Calculated properties

## trigonal MgCuS₂(11-20) slab (No. 156), 3.8 Å film
r2SCAN results
surface energy γ: 0.41 J/m^2

## monoclinic Ga₂B₃N₅ (No. 8), Al-for-Ga substitution (Al_Ga) (site 1 of 2), 1 in 6
HSE06 results
calculated largest energy gap near the Fermi level: 4.231 eV
calculated HOMO-LUMO gap: 4.231 eV